Computed values

| Crystal | Case | Theory | Atomic volume [Å^3/atom] |
|---|---|---|---|
| B2 InPd | at 2.5 gigapascals | GGA-PBEsol | 16.9 |